- CoAu3 (space group I4/mmm): r²SCAN (remark: not the ground state) formation energy 0.15 eV/atom
- Co15Mn (space group Pm-3m): PBEsol formation energy 0.11 eV/atom
- PdS4Si (space group P2/m): LDA volume 17.1 Å³/atom
- BRu6Si2 (space group P-62m): PET-OMat-S (machine-learned potential) (remark: without LO-TO splitting) highest zone-center phonon 631 cm-1